Calculated properties

Within PET-MAD-S 1.6 (machine-learned potential), a tetragonal MoSi₂(110) slab (11.3 Å slab) is found to have a surface energy of 2.19 J/m2. Within AM05, the (11-20) surface of In2GaSb3 in P3m1 (4.5 Å film) is found to have an electron affinity of 3.51 eV. Within GGA-PBEsol, a CsI(001) slab in Fm3̄m (3.8 Å slab) is found to have an ionization energy of 5.37 eV. In experiments on CsI (Pm-3m), the ionisation energy is 6.4 eV (photoemission threshold). Within r²SCAN, a neutral vacancy on the H sublattice (V_H) (12-fold site) in Sr₂H₃I in P3̄m1 (cell size N_atoms = 24) is found to have a mean outward shift of the defect site's first shell of neighbours of -0.007 Å and a largest shift of a host atom of 0.049 Å. Within rev-vdW-DF2, an isolated sheet of PbSnNF in Pmm2 (number of layers: 1) is found to have a mean distance to the nearest neighbour of 2.305 Å, a height between the outermost atoms of 2.539 Å, a lattice constant a of 3.673 Å and a lattice constant b of 4.148 Å. Within DFT-LDA, the (100) surface of Sc3RuC4 in Immm (8.2 Å film) (remark: doubtful: it includes the strain energy of another functional's geometry) is found to have a surface energy of 2.64 J/m2. Within PBE+D3, Ga₄Al₂P₃As₃ in Cm is found to have a theoretical widest gap near the Fermi level of 1.079 eV and a theoretical gap between filled and empty levels of 1.079 eV. Within LDA (VWN), a MnAu₂Al(110) slab in Fm3̄m (6.8 Å slab) (remark: doubtful: it includes the strain energy of another functional's geometry) is found to have a surface energy of 1.41 J/m2. Within PBE+D3(BJ), a sheet of LiSbSe2 in P4/nmm (2 layers) (remark: doubtful) is found to have a work function of 4.58 eV. Within GGA-PBEsol, Zn4HfSnO8 in F-43m is found to have a density of 7.050 g/cm³, a mean distance to the nearest neighbour of 2.010 Å, a lattice constant a of 8.649 Å, a mean distance from Sn to its 4 nearest neighbours of 1.985 Å and a mean distance from Hf to its 4 nearest neighbours of 1.958 Å. Within DFT-LDA, an isolated sheet of 1T-PtSe₂ in P3̄m1 (number of layers: 2) is found to have a cleavage energy of 0.42 J/m2. an AgCu₆(001) slab in C2/m (17.2 Å slab) was studied in r²SCAN, where its density of states within about 0.2 eV of the Fermi level equals 0.306 states/eV per atom.